Computed values

Formula, Space group, System, Theory, Remark, Result
Pt2Al3, P-3m1, "jump of one host Pt atom into a neighboring Pt vacancy, 2.98 Å jump with fractional vector 0.33, 0.67, -0.33", RPBE, not checked against measurements, activation barrier for the jump 2.79 eV
W, Im-3m, "jump of one solute In atom into a neighboring W vacancy, 2.74 Å jump with fractional vector 0.5, 0.5, 0.5", r²SCAN, not checked against measurements, activation barrier for the jump 0.52 eV
TiSi, Pnma, "exchange of a host Si atom with a neighboring Si vacancy, 2.39 Å hop along (-0.09, 0.5, 0.29) in fractional coordinates", r²SCAN, not checked against measurements, activation barrier for the jump 0.76 eV
Nb, Im-3m, "vacancy-mediated jump of one W solute atom into an adjacent vacant Nb site, 2.86 Å hop along (0.5, 0.5, 0.5) in fractional coordinates", r²SCAN, not checked against measurements, activation barrier for the jump 1.16 eV
Ru, P63/mmc, "vacancy-mediated jump of one Co solute atom into an adjacent vacant Ru site, 2.7 Å hop along (1, 1, 0) in fractional coordinates", r²SCAN, not checked against measurements, activation barrier for the jump 1.38 eV
TiSi2, Cmcm, "exchange of a host Si atom with a neighboring Si vacancy, 2.38 Å hop between symmetry-equivalent Si sites (Wyckoff 4c, shortest bond Si–Si 2.38 Å), jump vector (0, 0.12, 0.5) in fractional coordinates", RPBE, not checked against measurements, activation barrier for the jump 0.25 eV
HfAl, Cmcm, "exchange of a host Al atom with a neighboring Al vacancy, 2.62 Å hop along (0, 0.14, 0.5) in fractional coordinates", GGA-PBEsol, not checked against measurements, activation barrier for the jump 0.87 eV
Al, Fm-3m, "jump of one solute Zr atom into a neighboring Al vacancy, 2.83 Å jump with fractional vector 0, 0.5, 0.5", r²SCAN, not checked against measurements, activation barrier for the jump 1.03 eV
Au, Fm-3m, "vacancy-mediated jump of one Al solute atom into an adjacent vacant Au site, 2.92 Å hop along (0, 0.5, 0.5) in fractional coordinates", r²SCAN, not checked against measurements, activation barrier for the jump 0.33 eV
YSi, Cmcm, "exchange of a host Si atom with a neighboring Si vacancy, 2.5 Å hop along (0, -0.15, -0.5) in fractional coordinates", r²SCAN, not checked against measurements; not relaxed in its magnetic state, activation barrier for the jump 0.96 eV
Al4Ca, I4/mmm, "exchange of a host Al atom with a neighboring Al vacancy, diffusion jump from the 4d to the 4e aluminum position, 2.65 Å long, Δr = (0, 0.5, 0.14) in lattice coordinates", r²SCAN, not checked against measurements, activation barrier for the jump 0.19 eV; saddle-point energy relative to the final state of the forward jump 0.08 eV
Rh, Fm-3m, "vacancy-mediated jump of one Ge solute atom into an adjacent vacant Rh site, 2.69 Å hop along (0, 0.5, 0.5) in fractional coordinates", RPBE, not checked against measurements, activation barrier for the jump 0.40 eV